Simulation summary

formula & symmetry & system & functional & result \\
\hline
AgCuO2 & C2/m & -3% biaxial strain in the (001) plane, other dimensions held & GGA-PBE & avg. NN distance rNN 1.932 Å; shortest O–neighbor distance in the first coordination shell 1.859 Å; longest center-to-vertex distance in the O coordination polyhedron 1.859 Å \\
rock-salt TiN & Fm-3m & +3% uniaxial strain along [001], other dimensions held & GGA-PBEsol & avg. NN distance rNN 2.103 Å; shortest Ti–neighbor distance in the first coordination shell 2.103 Å; longest center-to-vertex distance in the Ti coordination polyhedron 2.166 Å \\
hexagonal TaV2C3 & P-6m2 & same cell size and shape as TaNb2C3 & GGA-PBEsol & avg. NN distance rNN 2.107 Å; average of the 5 shortest interatomic distances from the V site 2.145 Å \\
orthorhombic In3Sn2 & Fmmm & under biaxial strain of +2.4% in the (001) plane, other dimensions fixed & GGA-PBEsol & avg. NN distance rNN 3.319 Å; shortest Sn–neighbor distance in the first coordination shell 3.319 Å; longest center-to-vertex distance in the Sn coordination polyhedron 3.491 Å \\